Task: estimate the scalar-relativistic PBE0 result for a pair of neutral C and Ru atoms in vacuum (lowest electronic state found, head-on collision, by centre-of-mass energy) (remark: not checked against measurements).
Answer: minimum internuclear distance at a collision energy of 1000 eV 0.4029 angstrom and minimum internuclear distance at a collision energy of 3000 eV 0.2598 angstrom

Q: What does scalar-relativistic PBE0 give for an isolated pair of neutral Si and Kr atoms (lowest electronic state found, head-on collision, by centre-of-mass energy) (remark: not checked against measurements)?
A: The minimum internuclear distance at a collision energy of 1 eV is 2.168 angstrom, the minimum internuclear distance at a collision energy of 3 eV is 1.912 angstrom, the minimum internuclear distance at a collision energy of 10 eV is 1.610 angstrom, the minimum internuclear distance at a collision energy of 30 eV is 1.332 angstrom, the minimum internuclear distance at a collision energy of 100 eV is 1.015 angstrom and the minimum internuclear distance at a collision energy of 300 eV is 0.735 angstrom.

Q: What does scalar-relativistic PBE0 give for a pair of neutral K and Nb atoms in vacuum (lowest electronic state found, head-on collision, by centre-of-mass energy) (remark: not checked against measurements)?
A: The minimum internuclear distance at a collision energy of 1000 eV is 0.561 angstrom and the minimum internuclear distance at a collision energy of 3000 eV is 0.3839 angstrom.

Q: What does scalar-relativistic r²SCAN give for an isolated pair of neutral Sr and Y atoms (lowest electronic state found, head-on collision, by centre-of-mass energy) (remark: not checked against measurements)?
A: The minimum internuclear distance at a collision energy of 1000 eV is 0.640 angstrom and the minimum internuclear distance at a collision energy of 3000 eV is 0.4591 angstrom.

Q: What does scalar-relativistic r²SCAN give for an isolated pair of neutral Mn and Se atoms (lowest electronic state found, head-on collision, by centre-of-mass energy) (remark: not checked against measurements)?
A: The minimum internuclear distance at a collision energy of 1000 eV is 0.552 angstrom and the minimum internuclear distance at a collision energy of 3000 eV is 0.3869 angstrom.

Task: estimate the scalar-relativistic MP2 result for a pair of neutral V and Lu atoms in vacuum (lowest electronic state found, head-on collision, by centre-of-mass energy) (remark: not checked against measurements; far from CCSD(T), as second order isn't enough).
Answer: minimum internuclear distance at a collision energy of 10 eV 1.447 angstrom and minimum internuclear distance at a collision energy of 30 eV 1.263 angstrom

Q: What does scalar-relativistic r²SCAN give for a pair of neutral Lu and Os atoms in vacuum (lowest electronic state found, head-on collision, by centre-of-mass energy) (remark: not checked against measurements)?
A: The minimum internuclear distance at a collision energy of 300 eV is 0.972 angstrom, the minimum internuclear distance at a collision energy of 1000 eV is 0.753 angstrom and the minimum internuclear distance at a collision energy of 3000 eV is 0.575 angstrom.

Q: What does scalar-relativistic MP2 give for an isolated pair of neutral Ca and Ge atoms (lowest electronic state found, head-on collision, by centre-of-mass energy) (remark: not checked against measurements)?
A: The minimum internuclear distance at a collision energy of 1000 eV is 0.526 angstrom and the minimum internuclear distance at a collision energy of 3000 eV is 0.3576 angstrom.

Q: What does scalar-relativistic CCSD(T) give for a pair of neutral As and Rb atoms in vacuum (lowest electronic state found, head-on collision, by centre-of-mass energy) (remark: not checked against measurements)?
A: The minimum internuclear distance at a collision energy of 1 eV is 2.323 angstrom, the minimum internuclear distance at a collision energy of 3 eV is 2.050 angstrom, the minimum internuclear distance at a collision energy of 10 eV is 1.712 angstrom, the minimum internuclear distance at a collision energy of 30 eV is 1.421 angstrom, the minimum internuclear distance at a collision energy of 100 eV is 1.112 angstrom and the minimum internuclear distance at a collision energy of 300 eV is 0.844 angstrom.

Q: What does scalar-relativistic PBE0 give for a pair of neutral O and P atoms in vacuum (lowest electronic state found, head-on collision, by centre-of-mass energy) (remark: not checked against measurements)?
A: The minimum internuclear distance at a collision energy of 1000 eV is 0.3242 angstrom and the minimum internuclear distance at a collision energy of 3000 eV is 0.1939 angstrom.

Q: What does scalar-relativistic MP2 give for an isolated pair of neutral Ti and Pd atoms (lowest electronic state found, head-on collision, by centre-of-mass energy) (remark: not checked against measurements; far from CCSD(T), as second order isn't enough)?
A: The minimum internuclear distance at a collision energy of 10 eV is 1.430 angstrom.

Q: What does scalar-relativistic CCSD(T) give for a pair of neutral O and Hf atoms in vacuum (lowest electronic state found, head-on collision, by centre-of-mass energy) (remark: not checked against measurements; lacks spin-orbit coupling, which matters here)?
A: The minimum internuclear distance at a collision energy of 1 eV is 1.301 angstrom, the minimum internuclear distance at a collision energy of 3 eV is 1.271 angstrom, the minimum internuclear distance at a collision energy of 10 eV is 1.192 angstrom, the minimum internuclear distance at a collision energy of 30 eV is 1.058 angstrom and the minimum internuclear distance at a collision energy of 100 eV is 0.859 angstrom.